Simulation summary

With r²SCAN, we obtain for CaRhBi (P-62m) a volume of 22.7 Å^3/atom.
Calculations on Sr6Sb3P (R-3c) with r²SCAN+rVV10 yield a volume of 35.8 Å^3/atom.